DFT results

Compound & Space group & System & Theory & Remark & Step dipole moment per repeat unit (positive when it reduces the work function) [D] \\
\hline
Co & P6_3/mmc, hexagonal & ledge along [0001] on the (10-10)-oriented surface, vicinal surface: (6-1-50), unreconstructed, step height: one layer, terrace width: 13.5 Å, terrace termination: short d_12, edge termination: lowest PBEsol energy, min. CN: 7 (Co) & LDA on rescaled PBEsol geometries & such dipoles came out smaller than the few measured ones & 0.180 \\